When rhombohedral SbNiF₆ in R3̄, #148 (at 3 GPa) is calculated with DFT-r2SCAN, the DOS within ~0.2 eV of E_F is 0.245 states/eV per atom, the spin polarization near the Fermi level is -80.08 % and the largest atomic spin magnetic moment is 1.660 μ_B.
When orthorhombic InCu₃S₆ in Cmmm, #65 is calculated with DFT (LDA), the DOS within ~0.2 eV of E_F is 0.694 states/eV per atom.
When tetragonal SnZn₂Au in P4/mmm, #123 (keeping the AuZn₂Ag lattice) is calculated with TM, the DOS within ~0.2 eV of E_F is 0.323 states/eV per atom.
We ran DFT (LDA) on trigonal Ti₂C (dititanium carbide) in P3̄m1, #164 and found that its DOS within ~0.2 eV of E_F is 0.809 states/eV per atom and its mean magnitude of the group velocity on the Fermi surface is 2.360 10⁵ m/s.
We ran DFT (LDA) on W3Mo2N5 in Cm and found that its DOS within ~0.2 eV of E_F is 0.529 states/eV per atom.
When trigonal Al₄CoNi in P3m1, #156 is calculated with DFT (LDA) (remark: doubtful), the DOS within ~0.2 eV of E_F is 0.496 states/eV per atom.
When tetragonal Nb₉Ta in P4/mmm, #123 (ε_biax = +2% in the (001) plane) is calculated with DFT (LDA) (remark: doubtful: the k-mesh, or the interpolation on it, may be too coarse), the DOS within ~0.2 eV of E_F is 1.605 states/eV per atom.
We ran SG4 on orthorhombic CdAu₂GeSe₂Te₂ in Fmm2, #42 and found that its DOS within ~0.2 eV of E_F is 0.120 states/eV per atom.